First-principles data

Neutral antisite Pd on the Hf sublattice (Pd_Hf) in HfPdCu (space group P4/nmm) (24-atom cell) was studied in r²SCAN+D3(BJ)-ATM, where its density of states within about 0.4 eV of the Fermi energy equals 0.443 states/eV per atom.